Computed values

* La2UTc2 [C2/c], (010) surface: r2SCAN+rVV10 surface energy σ 1.2 J/m2
* Sn2Ti5(112) slab [C2/m, monoclinic]: DFT-PBEsol surface energy σ 1.5 J/m2
* SnCdLi2Se4(010) slab [Pmn21, orthorhombic]: r2SCAN+rVV10 surface energy σ 0.3 J/m2
* Au3NiLa3(02-21) slab [R-3, rhombohedral], non-spin-polarized: r2SCAN+rVV10 surface energy σ 1.1 J/m2